Computed values

When Pa2PuS6 (space group C2/m, no. 12) is calculated with r2SCAN+rVV10, the plasma energy ħω_p is 0.41 eV, the root-mean-square Fermi velocity is 0.50 ×10⁵ m/s, the bulk resistivity × electron mean free path is 156 ×10⁻¹⁶ Ω m², the lowest plasma frequency ωp is 0.13 eV, the largest principal plasma frequency is 0.60 eV and the ρλ product along the best axis is 75.6 ×10⁻¹⁶ Ω m².

We ran r2SCAN+rVV10 on C18H8N4O2 (space group C2/m, no. 12) and found that its E_hull is 273 meV atom⁻¹, its cohesive energy Ec is 5.71 eV per atom and its density ρ is 1.71 g/cm3.

We ran r2SCAN meta-GGA on Zr2CoSi (space group P2_1/m, no. 11) and found that its 4d orbital population per Zr atom (occupied states) is 3.1, its DOS-weighted average of E − EF over occupied Zr 4d states is -1.95 eV, its 3d orbital population per Co atom (occupied states) is 7.8, its DOS-weighted average of E − EF over occupied Co 3d states is -2.02 eV, its 3p orbital population per Si atom (occupied states) is 3.1 and its DOS-weighted average of E − EF over occupied Si 3p states is -2.97 eV.

When Ce2GeTaN5 (space group Cmc2_1, no. 36) is calculated with r2SCAN meta-GGA, the net magnetization is 0.075 T and the spin polarization at EF is 6 %.

We ran r2SCAN with spin–orbit coupling on Ti2MoMn3 (space group P4/mmm) and found that its MAE density is -0.13 MJ/m³, its MCA energy is -0.062 meV per magnetic atom and its spin part of the magnetisation is 0.12 T.

When TiMnCoSi (space group F-43m, no. 216) is calculated with r2SCAN shifted to the HSE06 gap, the direct absorption coefficient at 589 nm is 9.0 per μm and the photovoltaic efficiency limit of a 0.5 μm film from direct optical transitions is 23.1 %.

We ran r2SCAN+rVV10 on Mg3ZnPo4 (space group P-43m, no. 215) and found that its Mg-site Vzz is 0.26 ×10²¹ V/m², its ηQ(Mg) is 0.00, its Mg quadrupolar coupling magnitude is 1.26 MHz, its frequency of the uppermost Mg NQR line is 0.377 MHz, its Zn-site Vzz is 0.00 ×10²¹ V/m² and its Po-site Vzz is 28.0 ×10²¹ V/m².

When CH3O3PPb (space group R-3, no. 148) is calculated with r2SCAN+rVV10 shifted to the HSE06 gap, the no(589 nm) is 1.72 and the index of refraction along c at a wavelength of 589 nm is 1.75.